defect complex of an oxygen vacancy and an added hydrogen atom near the a-Al2O3/a-SiO2 heterointerface, 2.6 Å into the amorphous Al2O3 from interface 1 by TASK (remark: one site in one model; includes a wider rearrangement of the stack; an unsure charge correction; the same calculation in HSE06 missed its lab check) → transition level above valence band of amorphous Al2O3 (+1/-1) 4.30 eV